First-principles data

| formula | system | method | remark | initial-state chemical shift of the Zn 1s binding energy from its mean in the defect-free film [eV] | Zn 1s binding energy shift in the initial-state approximation, relative to the same atom without the defect [eV] |
|---|---|---|---|---|---|
| amorphous InGaZnO₄ | Zn atom (bonded to 4 O; to 5 O without the defect; 2.30 Å from the defect) at interstitial H (charge +1; as a hydroxyl; nearest metals Zn at 2.3 Å, Zn at 2.4 Å, Zn at 2.5 Å, In at 2.5 Å and In at 2.7 Å) | r²SCAN | not checked against measurements; a learned potential made the glass; without the cell's charged background, about 0.2 eV higher per unit of positive charge; with the core hole its sign may differ | 0.30 | 0.22 |